Computed values

Calculations on a neutral Sn vacancy (VSn) in intermetallic Pd4NiCuSn2 (Pmmm, #47) (32-atom cell, from the pure elements) with PET-OMAD-S (machine-learned potential) yield a formation energy of 2.64 eV.

With MACE-MPA-0 (machine-learned potential), we obtain for a neutral Ga vacancy (VGa) (next to 3 N and 1 P) in Ga6N2P3As (P3m1, #156) (48-atom cell, from the pure elements) a formation energy of 2.67 eV.

Calculations on a neutral Bi antisite on the Pd site (BiPd) (site 7 of 7) in intermetallic Pd14CuBi (Amm2, #38) (32-atom cell, from the pure elements) with r2SCAN+SOC (remark: doubtful: it includes the strain energy of another functional's geometry) yield a formation energy of -0.30 eV.

Calculations on a neutral Si vacancy in ScCu2Si (Cmcm) (32-atom cell, from the pure elements) with SevenNet-0 (machine-learned potential) yield a formation energy of 2.03 eV.

Calculations on a neutral F interstitial in KCdBiCl6 (P312) (27-atom cell, from the pure elements) with GGA-PBEsol yield a formation energy of -0.84 eV.

With r2SCAN+rVV10, we obtain for a neutral Co vacancy (site 1 of 3) in Co7Pd (P-6m2) (24-atom cell, Co-rich) (remark: doubtful: it includes the strain energy of another functional's geometry) a formation energy of 2.00 eV.

With DFT-LDA, we obtain for a neutral O self-interstitial (O_i) in Zn4HfSnO8 (zinc hafnium tin oxide) (P2/m, #10) (28-atom cell, from the pure elements) (remark: doubtful: it includes the strain energy of another functional's geometry) a formation energy of 0.64 eV.

Calculations on a neutral N interstitial defect (N_i) in IrAlO4 (iridium aluminum oxide) (I41md, #109) (48-atom cell, from the pure elements) with GGA-PBEsol yield a formation energy of 4.60 eV.